interstitial C near the interface of amorphous HfO2 on amorphous InGaZn4O7, 1.1 Å into the amorphous InGaZn4O7 from interface 2, bonded to 3 O at charge +4, bonded to 1 In + 2 O at charge 0 by HSE06 (remark: one site in one model; one charge is only metastable; includes a wider rearrangement of the stack; the defect moves or rebonds away from this site; not converged with the cell's size; its depth differs with its charge; this method missed its lab check; includes rebonding) => vertical transition level relative to the a-InGaZn4O7 valence band maximum, q = +1 → +2 0.56 eV, ionic relaxation energy in charge state +2 after a vertical transition from charge state +1 3.75 eV, 1D configuration coordinate offset ΔQ, charge states +2/+1 27.5 amu^½ Å
O interstitial near the amorphous Al2O3/amorphous InGaZn4O7 interface, 0.1 Å from interface 1 in a-Al2O3, bonded to 2 O for q = +2 and to 2 Al + 3 Zn for q = -2 by HSE06 (remark: one site in one model; a metastable level; the glass itself may hold the carrier; not converged with the cell's size; its depth differs with its charge; this method missed its lab check; includes rebonding) => vertical transition level relative to the a-InGaZn4O7 valence band maximum, q = +1 → 0 2.26 eV, ionic relaxation energy in charge state 0 after a vertical transition from charge state +1 1.62 eV, 1D configuration coordinate offset ΔQ, charge states +1/0 21.0 amu^½ Å